First-principles data

At the PBEsol level, InYN₂ (I4₁/amd) shows a bulk elastic modulus of 169 GPa.

According to PBEsol+DMFT, RuMo (P-6m2) has a largest lasting magnetic moment of any d shell in the paramagnetic regime of 0.091 μB, a max. instantaneous d moment of 1.773 μB and an effective mass enhancement of 1.148.

According to r2SCAN, PtRuMoNb (Pmmm) has an electron-phonon coupling constant λ of 0.571 and an electron mean free path at 300 K of 6.699 nm.

According to PET-OMAD-S (machine-learned potential), Zn₃Se₂Te (P3m1) has an atomic volume of 24.2 Å³/atom.